{"compound": "Cs3RbBa4I12", "space_group": "Pm, monoclinic", "method": "vdW-DF-C09", "remark": "doubtful: it includes the strain energy of another functional's geometry", "excess enthalpy over a mechanical mixture of Pnma CsBaI3 and Pnma RbBaI3 [meV atom⁻¹]": 0.424}